DFT results

Formula & Case & Method & Remark & Result \\
\hline
SiHOC(CF$_{3}$)(CHC(CF$_{3}$)(O))_ad → hfac_ad + SiH_ad at the rhodium (111) surface & hfac: hexafluoroacetylacetonate & r2SCAN+rVV10//rev-vdW-DF2 & the same calculation in rev-vdW-DF2 missed its lab check; the slab's lower magnetic state isn't used & transition-state energy relative to the adsorbed reactant 0.70 eV \\
surface reaction MoOCl$_{4}$_ads → MoOCl$_{3}$_ads + Cl_ads on Mo(110) with 5.3 × 10¹⁴ cm⁻² of preadsorbed O & in-plane cell area 1.12 nm² & rev-vdW-DF2 & this method missed its lab check on clean surfaces' barriers; the layer rearranges into a higher form than its reference, and a lower one may exist; an adsorbed state may be short-lived; it may split as it lands & transition-state energy relative to the adsorbed reactant 0.02 eV \\
WO$_{2}$Cl$_{2}$* → WOCl$_{2}$* + O* on W(110) & - & rev-vdW-DF2 & this method missed its lab check; a pose with a barely broken bond is lower; the saddle has no imaginary mode on a rigid slab; it probably has a faster way to split; further bonds break past the saddle & transition-state energy relative to the adsorbed reactant 0.28 eV \\
the reaction SiFI2* → SiI2* + F* on Si-terminated TaSi2(10-12) & - & optB88-vdW//rev-vdW-DF2 & the same calculation in rev-vdW-DF2 missed its lab check & transition-state energy relative to the adsorbed reactant 0.58 eV \\
the reaction CHC(C)C* → CHCC* + C* on Ru(10-15) & - & r2SCAN+rVV10//rev-vdW-DF2 & the same calculation in rev-vdW-DF2 missed its lab check & transition-state energy relative to the adsorbed reactant 0.68 eV \\
HI_ads → H_ads + I_ads on the (111) surface of copper & - & optB88-vdW//rev-vdW-DF2 & the same calculation in rev-vdW-DF2 missed its lab check; the path may rise further; only an estimate, as no saddle converged & transition-state energy relative to the adsorbed reactant 0.01 eV; transition-state energy relative to the gas-phase reactant -0.36 eV \\
H loss from cyclo[CCHCHCHCH]* to the surface, giving cyclo[CCCHCHCH]* + H*, on Al/Ir-terminated IrAl(110) & - & r2SCAN+rVV10//rev-vdW-DF2 & the same calculation in rev-vdW-DF2 missed its lab check & transition-state energy relative to the adsorbed reactant 0.41 eV \\
the reaction PO* → O* + P* on Si-terminated NbSi2(10-12) & - & RPBE//rev-vdW-DF2 & - & transition-state energy relative to the adsorbed reactant 0.14 eV \\
CH$_{3}$N(CH$_{2}$)CHCN(CH$_{3}$)CH$_{3}$* → CH$_{3}$N(CH)CHCN(CH$_{3}$)CH$_{3}$* + H* on Co(0001) & - & rev-vdW-DF2 & this method missed its lab check & transition-state energy relative to the adsorbed reactant 0.51 eV \\
reaction Co(NO)* → Co* + NO* on Si-terminated CoSi2(111) precovered with 2.7 Co per nm² & in-plane cell area 1.12 nm² & rev-vdW-DF2 & this method missed its lab check on clean surfaces' barriers; the program warned about an electronic state & transition-state energy relative to the adsorbed reactant 1.46 eV; E$_{TS}$ − E(separately adsorbed products) 1.55 eV; ΔE$_{a}$,app (covered − clean), with gas-phase reference states 0.23 eV \\
CHOH* → CH* + OH* on Al/Rh-terminated RhAl(110) & - & r2SCAN+rVV10//rev-vdW-DF2 & the same calculation in rev-vdW-DF2 missed its lab check & transition-state energy relative to the adsorbed reactant 0.34 eV \\
elementary step CH$_{3}$CH$_{2}$CH$_{2}$CH$_{2}$* + * → CH$_{3}$CH$_{2}$CH$_{2}$CH* + H* on RuAl(100) with Al termination & - & r2SCAN+rVV10//rev-vdW-DF2 & the same calculation in rev-vdW-DF2 missed its lab check & transition-state energy relative to the adsorbed reactant 1.91 eV \\
TiH(NH$_{2}$)* → TiH* + NH$_{2}$* on N/Ti-terminated TiN(100) & - & rev-vdW-DF2 & this method missed its lab check & transition-state energy relative to the adsorbed reactant 1.99 eV \\
surface dissociation step CH$_{3}$CHCH* + * → CH$_{3}$CCH* + H* on Al/Co-terminated CoAl(110) & - & rev-vdW-DF2 & this method missed its lab check & transition-state energy relative to the adsorbed reactant 0.55 eV \\
CH$_{2}$NH* → CH$_{2}$N* + H* step on the Ni-terminated δ-Ni$_{2}$Si(100) slab (axes b < a < c) & - & RPBE//rev-vdW-DF2 & - & transition-state energy relative to the adsorbed reactant 1.38 eV; transition-state energy relative to the gas-phase reactant 0.57 eV \\
CHNH$_{2}$(ads) → CNH$_{2}$(ads) + H(ads) on C54-TiSi$_{2}$(131) (Si/Ti termination, a < b < c) & - & RPBE//rev-vdW-DF2 & - & transition-state energy relative to the adsorbed reactant 0.79 eV \\